Within DFT-HSE06, chromium replacing aluminum in wurtzite AlN (charge +2, spin 1/2, about Cs symmetry, nucleus: N with 1 Cr at 1.79 Å and 3 Al at 1.97 to 2.03 Å, 1.79 Å from the atom with the most spin) is found to have a ¹⁴N isotropic hyperfine coupling constant of -5.07 MHz, an axial part b of the ¹⁴N hyperfine interaction (A∥ = a_iso + 2b) of 2.29 MHz, a ¹⁴N nuclear quadrupole coupling constant of -0.86 MHz, a nuclear quadrupole coupling asymmetry η of 0.67, a ∫(ρ↑ − ρ↓) dV over the atom's Voronoi cell of -0.036 electrons and a site-projected net spin of s character (PAW sphere) of -0.002 electrons.